Calculated properties

1. orthorhombic hafnium dioxide [Pca2₁], tantalum-magnesium pair (Ta_Hf–Mg_Hf), charge -2, spin 1/2, about C1 symmetry, nucleus: O with 1 Ta at 2.03 Å and 2 Hf at 2.11 to 2.15 Å, 2.03 Å from the atom with the most spin: PBEsol on HSE06 geometries (remark: the electron may be partly the host's own) ¹⁷O Fermi contact term 4.01 MHz, ¹⁷O dipolar hyperfine coupling T (A∥ = a_iso + 2T) -3.80 MHz, ¹⁷O quadrupolar coupling constant C_Q 2.17 MHz, Voronoi spin population of the atom 0.044 electrons
2. hafnium zirconate [Pc], nitrogen-gallium pair (N_O–Ga_Hf), polar orthorhombic phase, Hf and Zr in alternate (001) planes, charge +1, spin 1/2, on the O site with 2 Hf and 1 Zr at a mean 2.11 Å, about C1 symmetry, nucleus: O with 2 Zr at 1.97 to 2.04 Å, 2.79 Å from the atom with the most spin: r2SCAN on HSE06 geometries (remark: in a test radical the isotropic part was over 25% off the all-electron value) ¹⁷O Fermi contact term -6.82 MHz, ¹⁷O dipolar hyperfine coupling T (A∥ = a_iso + 2T) -3.63 MHz
3. monoclinic zirconium oxide, nitrogen-fluorine pair (N_O–F_O), charge +1, spin 1/2, on the O site with 3 Zr at a mean 2.09 Å and the O site with 3 Zr at a mean 2.09 Å, about C1 symmetry, nucleus: O with 3 Zr at 2.06 to 2.15 Å, 2.87 Å from the atom with the most spin: DD-PBE0 on HSE06 geometries (remark: this charge is never the stable one) ¹⁷O Fermi contact term -4.17 MHz, ¹⁷O dipolar hyperfine coupling T (A∥ = a_iso + 2T) -3.60 MHz, Voronoi spin population of the atom 0.021 electrons
4. alpha-aluminium oxide [R3̄c], yttrium-lanthanum pair (Y_Al–La_Al), charge +1, spin 1/2, about C1 symmetry, nucleus: O with 4 Al at 1.82 to 1.98 Å, 2.76 Å from the atom with the most spin: DD-PBE0 on HSE06 geometries ¹⁷O Fermi contact term -3.56 MHz, ¹⁷O dipolar hyperfine coupling T (A∥ = a_iso + 2T) -3.46 MHz, ¹⁷O quadrupolar coupling constant C_Q 2.34 MHz, Voronoi spin population of the atom 0.018 electrons